compound, symmetry, case, measured, theory, remark, result
rhombohedral LuGaF₆, "R3̄, #148", -, -, r2SCAN+D3(BJ)-ATM, -, min. optical phonon freq. at Γ (imag. as negative) 118.0 cm⁻¹; average electronic part of the relative permittivity 2.154; n∞ (orientational average) 1.468; Δn (ne − no) 0.011
tetragonal CdPd₅As, "P4/mmm, #123", -, -, HSEsol, -, min. optical phonon freq. at Γ (imag. as negative) 87.53 cm⁻¹
orthorhombic Ca₂Au, "Cmce, #64", "under uniaxial strain of +1% in the [100] direction, other dimensions fixed", -, hybrid DFT (HSE06), without LO-TO splitting, top zone-centre optical mode 171 cm⁻¹
NiAs-type AlP, -, -, "AlP (cubic, F-43m): density = 2.4 g/cm³ (300 K)", DFT (r2SCAN), -, lattice parameter along the a axis 3.594 Å; c-axis length 5.717 Å; mass density 3.010 g/cm3; average nearest-neighbour interatomic distance 2.520 Å
tetragonal Cs₂PbF₂At₂, "I4/mmm, #139", pressure: 1.5 GPa, -, hybrid DFT (HSE06), -, "calculated direct gap Eg,dir 3.628 eV"
trigonal Sn₂S₃, "P3̄m1, #164", constrained to the Sn₂Se₃ lattice, -, r2SCAN+rVV10, -, min. optical phonon freq. at Γ (imag. as negative) 48.55 cm⁻¹
cubic Au, "Fm3̄m, #225", +3% [001] uniaxial strain, -, DFT (r2SCAN), "doubtful: the k-mesh, or the interpolation on it, may be too coarse", strain energy 0.833 meV atom⁻¹
hexagonal Sc₃Al₄Ge₂, "P6̄2m, #189", -, -, DFT (PBEsol), -, V/N 17.7 Å³ per atom
Lu3AgGa2, P4/mmm, -, -, DFT (r2SCAN), -, V/N 21.3 Å³ per atom
tetragonal FeZn₂Cu, "P4/mmm, #123", -, -, DFT (r2SCAN), -, magnetization M 0.66 μB per atom
tetragonal La₃Cu, "P4/mmm, #123", -, -, PET-OMat-S (machine-learned potential), -, E_f -0.06 eV/atom
orthorhombic HfZrV₂Sn₂, "Cmcm, #63", -, -, DFT-LDA, -, average DOS within approximately ±0.4 eV of the Fermi level 0.749 states/eV per atom
rhombohedral Cd₂Pb₂SeTe₃, "R3m, #160", -, -, hybrid DFT (HSE06), -, effective mass of electrons 0.61 m0
tetragonal Ga₃AlP₄, "I4̄2m, #121", -, -, TASK, -, calculated electronic band gap 2.42 eV
UCdNAs, R-3m, -, -, DFT (PBEsol), doubtful, maximum site-projected spin moment 0.818 μ_B
trigonal TaZrVN₃, "P3, #143", -, -, SCAN+rVV10, -, average DOS within approximately ±0.4 eV of the Fermi level 0.319 states/eV per atom
SrCa3Au4Sb4, Fmm2, -, -, PET-OMAD-S (machine-learned potential), -, incompressibility 53 GPa
monoclinic Mo₃Si₄Ge₂, "C2, #5", -, -, DFT (PBEsol), -, modulus of rigidity (Hill average) 143.2 GPa; Young's modulus (Voigt–Reuss–Hill average) 348.9 GPa; highest Γ-point phonon frequency of the simulation cell 398.9 cm⁻¹; energy relative to the composition-weighted average of MoSi₂ and MoGe₂ in their P6222 forms 23.59 meV atom⁻¹; Poisson's ratio (Voigt–Reuss–Hill average) 0.218; longitudinal wave velocity of the polycrystalline aggregate 7.369 km s⁻¹
YScCu2, P4/mmm, -, -, PET-MAD-S 1.6 (machine-learned potential), without LO-TO splitting, top zone-centre optical mode 218 cm⁻¹
rhombohedral CaMnF₆, "R3̄, #148", +1.5% equibiaxial strain in (0001), -, DFT (PBEsol), doubtful: two programs disagree under PBEsol, V/N 15.1 Å³ per atom
monoclinic BeCdHgTe₃, "Cm, #8", -, -, DFT (r2SCAN), -, effective mass of electrons 0.10 m0
HfTaNbC3, I4mm, -, -, DFT (PBEsol), -, V/N 11.3 Å³ per atom
rhombohedral FrFeF₆, "R3̄m, #166", constrained to the FrRuF₆ lattice, -, DFT (PBEsol), without LO-TO splitting, top zone-centre optical mode 663 cm⁻¹
cubic NbOsP, "F4̄3m, #216", -, -, PET-OMat-S (machine-learned potential), -, V/N 17.3 Å³ per atom